DFT results

[GGA-PBEsol] Pd3Ni [C2/m], Pt on the Pd site (Pt_Pd) (site 1 of 3), sublattice concentration 1/24: length of lattice vector a = 5.359 Å, lattice parameter b = 5.358 Å, c = 8.072 Å, average nearest-neighbor distance at the 12-coordinate dopant site = 2.681 Å, lattice volume change on a per-atom basis = 0.084 %
[r2SCAN meta-GGA] IrSn2 [Fm-3m], Pt on the Sn site (Pt_Sn), sublattice concentration 1/16: length of lattice vector a = 6.339 Å, average nearest-neighbor distance at the 4-coordinate dopant site = 2.742 Å, lattice volume change on a per-atom basis = -1.060 %
[r2SCAN meta-GGA] Cd4Zn4Se7Te [P3m1]: length of lattice vector a = 4.189 Å, c = 27.85 Å
[r2SCAN meta-GGA] A15 Cr3Ir, W on the Ir site (W_Ir), sublattice concentration 1/8: length of lattice vector a = 4.619 Å, average nearest-neighbor distance at the 12-coordinate dopant site = 2.592 Å, lattice volume change on a per-atom basis = 0.510 %